Relaxed structures from a DFT study of Bi on Al's site in ScAl7N8 (Cm)

They can include metastable forms and reference structures, such as a clean host or a free molecule. Learned potentials proposed many of the starting structures, and made any amorphous part.

A periodic cell (Al27BiN32Sc4, charge -3, net moment 1 μB), relaxed in DD-RSH-CAM:
64
Lattice="-5.0116 6.3218 5.4805 5.0116 6.3218 -5.4805 -5.0257 6.3218 -5.484" pbc="T T T"
Al -0.007 11.026 -8.132
N -0.681 9.45 -7.41
Al -2.544 9.464 -7.336
Al -2.482 12.632 -7.307
N -0.587 12.631 -7.288
Al -2.544 15.802 -7.331
Sc -0.001 9.296 -5.465
N 2.11 9.444 -5.469
Al -4.982 9.45 -5.463
N -3.097 9.494 -5.52
N -2.966 12.631 -5.482
Al -4.977 15.819 -5.456
N -3.087 15.775 -5.508
Sc -5.037 12.63 -5.385
N -5.6 10.893 -4.55
Al -2.418 11.022 -4.596
N -0.547 11.124 -4.596
Al -2.426 14.234 -4.593
N -5.595 14.371 -4.553
Al -2.629 7.916 -4.479
Al 2.681 7.928 -4.53
N -5.474 7.999 -4.431
N -5.476 17.268 -4.426
N -0.933 8.24 -4.133
Al -5.005 11.022 -2.771
N -3.04 11.025 -2.788
Al 0.023 11.028 -2.824
Al -5.011 14.244 -2.778
N -3.049 14.233 -2.78
Al -0.008 4.726 -2.67
N 1.934 4.748 -2.747
Al -5.023 7.915 -2.655
Al -0.006 7.903 -2.666
N 1.934 7.873 -2.743
N -3.161 4.728 -2.607
N -3.171 7.885 -2.602
N -5.8 12.635 -2.405
N -0.513 12.633 -2.088
Al -2.368 12.628 -1.955
N -5.695 9.49 -1.93
Al -7.558 12.635 -1.92
Al -2.422 3.146 -1.826
N -0.523 3.088 -1.767
Al -2.509 6.31 -1.799
N -0.61 6.313 -1.849
Al -2.409 9.466 -1.839
N -0.511 9.541 -1.751
Bi -4.639 12.601 -0.134
Al -4.971 6.314 0.013
N -3.011 6.31 0.048
N -2.893 9.489 0.005
Sc -5.001 9.641 0.003
N -8.001 12.637 -0.027
N -2.319 12.637 -0.041
Sc -0.124 12.632 -0.047
Al -2.443 4.694 0.943
N -5.566 7.829 0.89
Al -2.439 7.924 0.94
Al -2.331 11.012 0.945
Al -7.634 11.037 0.999
N -5.914 10.777 1.306
N -3.122 4.69 2.712
Al -4.99 7.914 2.657
N -3.124 7.933 2.708

A periodic cell (Al27BiN32Sc4, charge -4), relaxed in DD-RSH-CAM:
64
Lattice="-5.0116 6.3218 5.4805 5.0116 6.3218 -5.4805 -5.0257 6.3218 -5.484" pbc="T T T"
Al -0.027 11.04 -8.121
N -0.68 9.453 -7.396
Al -2.542 9.466 -7.32
Al -2.495 12.642 -7.271
N -0.601 12.642 -7.267
Al -2.542 15.818 -7.319
Sc 0.008 9.282 -5.461
Al -4.981 9.425 -5.472
N -3.102 9.49 -5.514
N 2.116 9.457 -5.471
N -2.996 12.642 -5.451
N -3.102 15.794 -5.513
Al -4.982 15.86 -5.471
Bi 0.424 6.318 -5.417
Sc -5.088 12.642 -5.289
N -5.592 10.837 -4.563
Al -2.429 11.024 -4.591
N -0.553 11.125 -4.606
Al -2.429 14.26 -4.59
N -5.592 14.447 -4.563
Al -2.644 7.922 -4.474
Al 2.659 7.92 -4.531
N -5.48 7.982 -4.42
N -5.481 17.302 -4.419
N -0.972 8.295 -4.096
Al -5.012 11.036 -2.777
N -3.051 11.031 -2.781
Al 0.015 11.033 -2.834
Al -5.012 14.248 -2.777
N -3.051 14.252 -2.78
N 1.957 4.749 -2.708
Al 0.009 4.758 -2.676
Al 0.01 7.883 -2.676
N 1.957 7.891 -2.708
N -5.854 12.642 -2.661
N -3.186 4.752 -2.589
Al -5.039 7.922 -2.64
N -3.187 7.887 -2.589
N -0.519 12.642 -2.118
Al -7.528 12.642 -1.961
Al -2.385 12.642 -1.96
N -5.692 9.509 -1.915
N -0.516 3.083 -1.759
Al -2.409 3.169 -1.838
Al -2.507 6.32 -1.785
N -0.607 6.32 -1.809
Al -2.407 9.47 -1.84
N -0.514 9.558 -1.758
N -2.284 12.644 -0.087
Sc -0.128 12.642 -0.068
Al -4.965 6.32 0.02
N -2.894 9.504 0.008
Sc -5.002 9.68 0.019
N -7.985 12.642 -0.043
N -3 6.32 0.062
N -5.565 7.837 0.875
Al -2.355 11.042 0.949
Al -2.423 4.697 0.959
Al -2.423 7.943 0.958
Al -7.655 11.04 1.006
N -5.982 10.674 1.38
Al -4.996 7.929 2.647
N -3.133 4.686 2.713
N -3.134 7.954 2.713
